DFT results

Crystal	Space group	Functional	Maximum long-time d-shell magnetic moment in the paramagnetic phase [μB]	max. instantaneous d moment [μB]
trigonal SrRu2O6	P-31m, #162	PBEsol+DMFT	0.812	1.862